Compound & System & Theory & Remark & Mean O 1s ΔBE (initial state, same atoms, defective minus defect-free) [eV] \\
\hline
low-density amorphous InGaZnO4 (5.53 g/cm³) & 10 O atoms (those within 4 Å of the defect) at an O vacancy (charge +2; the missing O was bonded to 2 In and 2 Ga; nearest metals In at 2.3 Å, Ga at 2.5 Å, In at 2.6 Å, Ga at 3.0 Å and Ga at 3.3 Å) & r2SCAN & not checked against measurements; a learned potential made the glass; without the cell's charged background, about 0.2 eV higher per unit of positive charge & 0.20 \\